{"compound": "Co4Ag", "space_group": "R-3m", "method": "PBEsol+DMFT", "largest local d moment surviving at long times in the paramagnet [μB]": 0.963, "largest instantaneous d-electron local moment [μB]": 1.667, "quasi-particle mass in units of the bare band mass": 2.551}